First-principles data

crystal; space group; system; method; remark; result
alpha-quartz SiO2; -; B_Si-N_O complex, charge +1, spin 1/2, about C1 symmetry, nucleus: O with 2 Si at 1.60 to 1.64 Å, 2.88 Å from the atom with the most spin; HSE06; -; "isotropic ¹⁷O hyperfine coupling a -2.58 MHz; axial ¹⁷O hyperfine coupling b (A∥ = a + 2b) -1.29 MHz; quadrupole coupling eQVzz/h of ¹⁷O -5.96 MHz; field-gradient asymmetry η 0.16; net spin on the atom (in its Voronoi cell) 0.006 electrons; net p spin on the atom (in its PAW sphere) 0.005 electrons"
HfZrO4; Pc; O_i, polar orthorhombic phase, Hf and Zr in alternate (001) planes, charge +1, spin 1/2, about C1 symmetry, nucleus: Hf with 7 O at 2.04 to 2.22 Å, 2.14 Å from the atom with the most spin; r2SCAN on HSE06 geometries; this charge is never the stable one; net spin on the atom (in its Voronoi cell) -0.003 electrons
F_O in low-density a-InGaZnO4 (4.75 g/cm³); -; O site coordinated by one Ga (1.88 Å), two In (2.10, 2.22 Å) and one Zn (2.47 Å) in the pristine host; r²SCAN; "a learned potential made the glass; not checked against measurements; one site in one model; may include the glass's own relaxation; in a larger cell the conduction band may take its electrons"; transition level below conduction band (+1/-1) -0.57 eV
gaseous OsF3⁻; -; quintet, anion of: osmium trifluoride; ωB97X-D3(BJ); -; "shortest Os-F distance (center to ligand) 1.927 Å; longest Os-F distance (center to ligand) 2.034 Å; smallest F-Os-F angle 95 degrees; largest F-Os-F angle 171 degrees"
elementary step TiH(CH3)Cl2(ads) + H(ads) → Ti(CH3)Cl2(ads) + H2(ads) on the Al-terminated (110) surface of Al3Ti; -; -; r2SCAN+rVV10//rev-vdW-DF2; "this method puts whole depositions too far uphill; may include the slab's own magnetism"; reaction energy (each species adsorbed separately) 0.63 eV
reaction ScCl2(NCO)(g) + e⁻ → ScCl2(g) + NCO⁻(g); -; -; ωB97M-V//ωB97X-D3(BJ); "not checked against measurements; unsure, as CCSD(T) disagrees"; thermochemical threshold energy at 0 K 1.65 eV
a free-standing (111) film of 3 cation layers cut from monoclinic (P21/c) ZrO2; -; with 4 H2O taken up on each face per 49 Å² cell; r2SCAN+rVV10; not checked against measurements; spacing between cation layers 1 and 2 (counted from the surface, mean of both faces) 2.846 Å
YPdGa; Pnma; DFT-r2SCAN optimised structure, b0 < a0 < c0; LAK; -; mean Fermi velocity 4.74 ×10⁵ m/s
an extra Zn atom in amorphous LaAlO3; -; charge +2, mean over cells; HSE06 on r2SCAN geometries; "not checked against measurements; a learned potential made the glass; a lower path may be missing"; barrier to migrate 10 Å from its lowest site 2.44 eV
sinoite (Si2N2O); -; V_Si-H_i complex, charge state -3; r²SCAN; such values missed their lab check; "initial-state O 1s binding-energy shift from the perfect crystal (one atom 1.3 Å from the defect's centre) -2.64 eV; initial-state N 1s binding-energy shift from the perfect crystal (one atom 1.8 Å from the defect's centre) -4.10 eV; initial-state N 1s binding-energy shift from the perfect crystal (one atom 2.1 Å from the defect's centre) -4.36 eV; initial-state N 1s binding-energy shift from the perfect crystal (one atom 2.2 Å from the defect's centre) -4.33 eV; initial-state N 1s binding-energy shift from the perfect crystal (one atom 3.3 Å from the defect's centre) -2.26 eV; initial-state O 1s binding-energy shift from the perfect crystal (one atom 3.3 Å from the defect's centre) -2.00 eV"
Si(100)-(2×1):Cl with one Cl per dimer atom; -; "etch step (*Ge)(*Si)(*SiCl)SiCl + HCl(g) → (*Ge)(*SiCl)SiCl2 + *SiH (HCl breaking the Si-Si back bond; Ge in place of one of the site's Si neighbours), simulation box with 1.18 nm² in-plane area"; r2SCAN+rVV10; -; "length of the new Si-Cl bond in the product 2.05 Å; length of the new Si-H bond in the product 1.49 Å"
hydrolytic cleavage of the aluminum–nitrogen bond of the AlN model compound Al(OH)2(H2O)-NHAl(OH)2(H2O) facilitated by aqueous NH3; -; reactants plus 3 explicit H2O, etchant conc. 1 M, hydrolysis route; PBE0-D3(BJ)/SMD//B3LYP-D4; "this method missed its lab check; includes the metal's uptake of water; the metal may hold too few waters; forms with a further bridge, which can be much lower, were left out"; "Gibbs energy of the reactant complex relative to the separated reactants (25 °C) -30.4 kJ/mol; Gibbs energy of the transition state relative to the separated reactants (Al-N breaks and H transfer, 25 °C) 25.6 kJ/mol; Gibbs energy of the product complex relative to the separated reactants (25 °C) -67.8 kJ/mol"
4H-SiC; -; Be_C, at the k site of C, total magnetic moment 0 μ_B for q = +4 and 1 μ_B for q = +3; HISS; "it has rearranged away from the named sites; an unsure charge correction; this method missed its lab check"; "transition level above valence band (+4/+3) 1.07 eV; transition level below conduction band (+4/+3) 2.61 eV"
the gas-phase reaction ZnCl2(NH2Me) → ZnCl2 + MeNH2; -; -; PBE0-D3(BJ); not checked against measurements; "bond dissociation enthalpy at 298 K 95.4 kJ/mol; reaction entropy at 298 K and 1 bar 122 J/(mol K)"
clean Mo(110) surface; -; diethylzinc adsorbed, 1.12 nm² periodic slab, gas held at 10 Pa; transition-state theory on optB88-vdW//r2SCAN+rVV10; not checked against measurements; log10 of the equilibrium fractional coverage by the intact molecule, ignoring reactions (250 °C) 0.0
B4C; Cm; S_C, Wyckoff 2a site, 6-fold coordinated by B, mean neighbour distance 1.74 Å; HSE06; "a charge may not be stable; the host's gap may be too narrow"; "transition level above valence band (0/-1) 3.03 eV; transition level below conduction band (0/-1) 0.77 eV; transition level above valence band (-1/-2) 3.19 eV; transition level below conduction band (-1/-2) 0.61 eV"
clean Au(111) surface; -; "surface Au atom (bonded to 12 Au; 2.4 Å below the surface's top heavy atom; one of 16 alike)"; r2SCAN ΔSCF on r2SCAN+rVV10 geometries; the real surface's full reconstruction is left out; "core-level Au 4f7/2 binding energy (from the Fermi level, calibrated to one measured line) 83.83 eV; core-level Au 4f7/2 binding-energy shift (relative to the substrate's own line) -0.11 eV; initial-state part of the Au 4f7/2 shift (relative to the substrate's own line) -0.11 eV; final-state (screening) part of the Au 4f7/2 shift (relative to the substrate's own line) 0.00 eV"
amorphous In-Zn oxide (In:Zn = 1:2); -; "In atom (neighbours O at 2.05, 2.12, 2.13, 2.15 and 2.17 Å; nearest metal Zn at 2.91 Å), defect-free, quenched sample 1"; LAK ΔSCF on r2SCAN geometries; "not checked against measurements; a learned potential made the glass"; core-level In 3d binding-energy shift (relative to its element's mean in the defect-free film) -0.11 eV
SiO2 on Si(001); -; Si dangling bond (backed by three Si, a model of the Pb1 centre) near the interface, 0.6 Å into the Si from interface 2, total charge 0, reaction: Si-H + HF → Si-F + H2; HISS; "one path at one site in one model; the products have a lower arrangement; not checked against measurements"; energy of the final state relative to the neutral passivated site alone and HF in the gas -0.39 eV
substitutional H impurity at a lattice site 4.4 Å beneath the (111) surface of Ir; -; H sits at the side of the vacancy, whose formation is included; rev-vdW-DF2; this method missed its lab check on pure metals; substitution energy (H taken from gaseous ½ H2, Ir returned to solid Ir) 2.16 eV
hydroxylated monoclinic HfO2(-111) with terminal and bridging OH densities of 2.3 and 2.3 nm⁻² respectively; -; band of the O-H stretch of hydrogen-bonded OH bonded to two Hf (2 modes per cell) at the reacting site before the step O-H* + SiMe3(NMe2) → O-SiMe3* + HNMe2, computational cell 1.3 nm² in area; r2SCAN+rVV10; such values missed their lab check in r2SCAN+rVV10; "harmonic wavenumber (intensity-weighted mean) 3110 cm-1; harmonic wavenumber with D in place of H 2269 cm-1"
a 3-atom Mo cluster on graphene; -; unreacted with the surface; r2SCAN+rVV10; "this method missed its lab check; the program warned about an electronic state"; energy of the heaped or upright form less the flat-lying form -0.09 eV
a-In–Ga–Zn–O with cation ratio In:Ga:Zn = 4:2:3; -; "O atom (neighbours Zn at 1.95 Å (which has 5 O), In at 2.04 Å (5 O), In at 2.12 Å (6 O); 2.78 Å from the defect) at an O vacancy (charge 0; the missing O was bonded to 4 In; nearest metals In at 2.2 Å, In at 2.2 Å, In at 2.4 Å, In at 2.4 Å and In at 3.1 Å)"; r2SCAN with a full core hole; "such values missed their lab check; a learned potential made the glass"; "shift of the onset of the O K-edge absorption (relative to the same atom without the defect) -0.93 eV; shift of the centroid of the O K-edge absorption (relative to the same atom without the defect) 0.13 eV"
reaction CH3NC(CH2)NCH2* + O* → CH3NC(CH2)NCH* + OH* on the Ru(10-11) surface; -; -; r2SCAN+rVV10//rev-vdW-DF2; not checked against measurements; reaction energy (each species adsorbed separately) 0.17 eV
Co(CH3N(CH3)CH2CHN(CH3)CH3)Cl2* → CoCl2* + CH3N(CH3)CH2CHN(CH3)CH3* on the Al/Co-terminated CoAl(110) surface; -; -; rev-vdW-DF2; "this method missed its lab check; the barrier may be far too high, as the path may not begin at the reactant's lowest pose"; activation barrier from the adsorbed reactant 0.93 eV
amorphous SiC:H with a hydrogen content of 42 at.% (simulation cell Si40C44H60); -; reaction Si-C + NH3 → Si-NH2 + H-C of one molecule with one Si-C bond, at a representative 1.88 Å Si–C bond, with the attacked Si coordinated by 4 C, and the leaving C by 2 H and 2 Si at 107°, 108° and 111° to that bond; r2SCAN+rVV10; "this method missed its lab check on reaction energies; the glass is a bond-switching model"; reaction energy (from the free gas and the empty glass, negative if favourable) 1.23 eV
organosilica glass (SiCOH) with Si:CH3 = 3:1 (model composition Si30C10O55H30); -; one H2O molecule, single-cell bottleneck in a ring containing 10 silicon and 10 oxygen atoms, center-to-nearest-atom distance 2.58 Å in the pristine glass, closest approach 1.86 Å between H and O; PBE0-D3(BJ) on r2SCAN+rVV10 geometries; "not checked against measurements; the glass is a bond-switching model"; "barrier to permeation (highest point of the easiest path through the glass, relative to the free gas) 0.05 eV; barrier to diffusion (highest point of the easiest path through the glass, relative to the lowest site) 0.55 eV"
an extra B atom in amorphous Ta50Si20N30; -; relaxed from the largest voids, mean over sites; r²SCAN; a learned potential made the glass; "Bader charge of B (at the easiest hop's saddle) -0.86 e; Bader volume of B (at the easiest hop's saddle) 11.0 Å³; magnetic moment of B (at the easiest hop's saddle) 0.0 μB; distance from B to its nearest atom (at the easiest hop's saddle) 1.74 Å"
clean (110)-oriented RuAl surface; -; "I atom (in ISi; bonded to Si) of reacted SiI4 (split into ISi (on Ru) and 3 × I (on Ru)), at a coverage of 1.00/nm²"; r2SCAN ΔSCF on r2SCAN+rVV10 geometries; "not checked against measurements; other products may be lower"; initial-state part of the I 3d5/2 shift (relative to I bonded to Si in gaseous SiI4, after adding the adsorbate-free surface's work function) -0.04 eV
polar o-phase (Pca21) Hf0.25Zr0.75O2 containing uncompensated O vacancies at a site concentration of 6.25%; -; σ = 0, single SQS configuration, Zr24Hf8O60; r2SCAN+rVV10; not checked against measurements; "mean static permittivity (at fixed strain) 24.5; mean optical permittivity 6.03; static permittivity along the long axis a (at fixed strain) 21.3; static permittivity along b (at fixed strain) 25.8; static permittivity along the polar axis c (at fixed strain) 26.4"
gaseous Fe(PF3)2⁻; -; quartet, anion of: bis(trifluorophosphine)iron; ωB97X-D3(BJ); -; "Hirshfeld charge on the Fe atom -0.38 e; Hirshfeld charge on each trifluorophosphine ligand -0.31 e; Hirshfeld spin population on the Fe atom 3.17; Hirshfeld spin population on each trifluorophosphine ligand -0.08"
N on O's site in amorphous In-Ga-Zn oxide (In:Ga:Zn = 1:1:2); -; at an O site originally bonded to Ga at 1.79 Å, Ga at 1.85 Å, Zn at 1.94 Å, Fermi level at the conduction band minimum, against ½N2 and ½O2; HSE06; "a learned potential made the glass; not checked against measurements, and a related check on crystals missed; one site in one model"; "formation energy (charge +1) 5.30 eV; formation energy (charge -1) 3.52 eV"